Computed values

AsCePd₅ (P4/mmm) by DFT (r2SCAN) => highest magnetic moment on any atom 0.56 μB, saturation magnetic polarisation J$_{s}$ 0.00 T, magnitude of the spin polarization at the Fermi level 0.00 %, energetic preference for ferromagnetism over the lowest-lying alternative ordering -6 meV per magnetic atom
Sr4V4O11 (R-3m) by DFT (r2SCAN) (remark: the magnetic order is undecided) => highest magnetic moment on any atom 1.58 μB, saturation magnetic polarisation J$_{s}$ 0.00 T
Ba$_{3}$BiRu$_{2}$O$_{9}$ (C2/c, monoclinic) by DFT (r2SCAN) => highest magnetic moment on any atom 1.38 μB, saturation magnetic polarisation J$_{s}$ 0.00 T, energetic preference for ferromagnetism over the lowest-lying alternative ordering -10 meV per magnetic atom
Cu$_{16}$Zn$_{7}$MnSn$_{8}$Se$_{24}$S$_{8}$ (P1, triclinic) by DFT (r2SCAN) (remark: the magnetic order is undecided) => highest magnetic moment on any atom 4.15 μB, saturation magnetic polarisation J$_{s}$ 0.04 T, energetic preference for ferromagnetism over the lowest-lying alternative ordering 0.0 meV per magnetic atom